(10-10)-oriented Ca<sub>2</sub>Cu<sub>3</sub>Zn surface (space group P6<sub>3</sub>/mmc), d<sub>slab</sub> = 9.2 Å / PBEsol / vacuum work function 2.69 eV
(100)-oriented SrMg<sub>2</sub>Ag<sub>4</sub> surface (space group I4/mmm), d<sub>slab</sub> = 3.6 Å / r2SCAN / vacuum work function 4.23 eV
(010)-oriented Fe<sub>2</sub>GeO<sub>5</sub> surface (space group Cmcm), d<sub>slab</sub> = 9.8 Å / r²SCAN+rVV10 / vacuum work function 6.46 eV
Pd2Au2Ag3 (space group C2/m), (110) surface, 11.0 Å film / HSE06 / vacuum work function 4.67 eV
(101)-oriented HfTa<sub>2</sub>Ge<sub>2</sub> surface (space group P4/mbm), d<sub>slab</sub> = 12.5 Å / HSE06 / vacuum work function 3.91 eV
Zr<sub>2</sub>TaSnSe<sub>8</sub>, free-standing 2D crystal / PBEsol / vacuum work function 5.38 eV
MgZrCo (space group Cmcm), (001) surface, 11.9 Å film / PBEsol / vacuum work function 3.75 eV
(110)-oriented ordered Zr<sub>0.8</sub>Ti<sub>0.2</sub>C surface (space group I4/mmm), d<sub>slab</sub> = 9.2 Å / PBEsol / vacuum work function 4.07 eV
ZrMoSe<sub>4</sub>, As<sub>Se</sub> (next to 2 Mo and 1 Zr) in a sheet, 1 of 24 replaced / LDA (remark: doubtful: a missing or small moment may come from starting with too little spin, or none) / vacuum work function 5.77 eV
(10-10)-oriented Ti<sub>3</sub>Pd<sub>4</sub>In<sub>2</sub> surface (space group P-3m1), d<sub>slab</sub> = 7.7 Å / PBEsol / vacuum work function 4.25 eV
CuInGa3 (space group P21/m), (100) surface, 11.9 Å film / LDA / vacuum work function 4.32 eV
(100)-oriented IrIn<sub>2</sub> surface (space group I4/mcm), d<sub>slab</sub> = 12.8 Å / r2SCAN / vacuum work function 4.12 eV